Simulation summary

Q: What does rev-vdW-DF2 give for the reaction SiH4* → SiH3* + H* on Si-terminated tetragonal WSi2(112) precovered with 4.0 N(CH3)2 per nm² (1.24 nm² cell) (remark: not checked against measurements)?
A: The reaction energy relative to isolated adsorbed species, without coadsorbate interactions is -0.65 eV.